Calculated properties

C₁₅H₈Cl₄N₂O (space group P1̄)
functional: r²SCAN+rVV10
ΔEf: -0.12 eV/atom

YPuO₂Te (space group I4mm)
functional: r²SCAN
mean Y Bader volume: 14.1 Å³
mean Pu Bader volume: 19.6 Å³
mean O Bader volume: 12.9 Å³
mean Te Bader volume: 39.9 Å³

Ca₂Ni₃PtGe₄ (space group P4̄m2)
functional: r²SCAN
principal EFG component Vzz at the Ca site: 0.67 ×10²¹ V/m²
(Vxx − Vyy)/Vzz at the Ca site: 0.18
Ca quadrupolar coupling constant CQ (absolute value): 0.665 MHz
maximum calcium nuclear quadrupole resonance (NQR) frequency: 0.142 MHz

ZrPd₄As₂ (space group P4₂/mnm)
functional: r²SCAN
reflectance at 450 nm: 47 %
reflectance at 550 nm: 50 %
reflectance at 633 nm: 55 %
reflectance at 650 nm: 56 %

CsTl₂AgBr₄ (space group Cmcm)
functional: r²SCAN+rVV10
5p-projected electron count per Cs site in the occupied bands: 6.0
VBM-referenced center of mass of the occupied Cs 5p partial DOS: -7.71 eV
6s-projected electron count per Tl site in the occupied bands: 2.0
VBM-referenced center of mass of the occupied Tl 6s partial DOS: -3.77 eV
6p-projected electron count per Tl site in the occupied bands: 0.8
4d-projected electron count per Ag site in the occupied bands: 9.9

MgFe₃Rh₄ (space group Pmmm)
functional: r²SCAN
net magnetic moment μ: 1.71 μB/atom

NaEuCl4 (space group P2/c)
functional: r²SCAN+rVV10
first-neighbor distance r(Eu–Cl): 2.62 Å
first-neighbor distance r(Na–Cl): 2.74 Å

BaMgAg₂Zn (space group Imm2)
functional: r²SCAN
mean Ba Bader volume: 28.0 Å³
mean Mg Bader volume: 9.6 Å³
mean Ag Bader volume: 29.8 Å³
mean Zn Bader volume: 26.2 Å³

BaWN₃ (space group C2/m)
functional: r²SCAN shifted to the HSE06 gap
index of refraction at 589 nm for light polarized 28° from the c-axis: 2.75
index of refraction for b-polarized light (589 nm): 3.45
589 nm refractive index along an indicatrix axis inclined at 13° to a: 4.14

NbTcO4 (space group I41md)
functional: HSE06
calculated band gap: 1.90 eV

Rh₇B₃ (space group P6₃mc)
functional: r²SCAN
unscreened free-carrier plasma energy ħω_p: 2.50 eV
Q_LSP (−ε′/ε″) at 633 nm: 0.51
αs (opaque sample): 31 %
light transmittance τv of a 10 nm layer: 21 %
mean imaginary part of the interband dielectric function from 800 to 2500 nm: 70

La₄Sb₃Te (space group P2/c)
functional: r²SCAN+rVV10
average partial charge on lanthanum by Bader partitioning: 1.58 e
average partial charge on antimony by Bader partitioning: -1.66 e
average partial charge on tellurium by Bader partitioning: -1.36 e

Ca₃Rh₇Ga₂ (space group R3̄m)
functional: r²SCAN
hyperbolic bandwidth: 0.00 eV
mean imaginary part of the interband dielectric function from 800 to 2500 nm: 62

Zn₂Ga₅Al₂ (space group Ima2)
functional: r²SCAN
unscreened free-carrier plasma energy ħω_p: 6.24 eV
unscreened plasma energy (minimum over polarisation directions): 5.47 eV
lowest plasmon frequency: 13.97 eV
Q_LSP (−ε′/ε″) at 633 nm: 1.1
αs (opaque sample): 16 %
light transmittance τv of a 10 nm layer: 9 %

Ba₄CrTa₃O₁₂ (space group Im3̄m)
functional: r²SCAN+U
principal EFG component Vzz at the Ba site: -3.12 ×10²¹ V/m²
(Vxx − Vyy)/Vzz at the Ba site: 0.00
Ba quadrupolar coupling constant CQ (absolute value): 17.8 MHz
maximum barium nuclear quadrupole resonance (NQR) frequency: 8.91 MHz
principal EFG component Vzz at the Cr site: 0.00 ×10²¹ V/m²
principal EFG component Vzz at the Ta site: -5.53 ×10²¹ V/m²

CaZnGa (space group Pnma)
functional: r²SCAN
unscreened free-carrier plasma energy ħω_p: 4.07 eV
unscreened plasma energy (minimum over polarisation directions): 3.50 eV
lowest plasmon frequency: 12.86 eV
αs (opaque sample): 42 %
light transmittance τv of a 10 nm layer: 19 %
hyperbolic bandwidth: 0.00 eV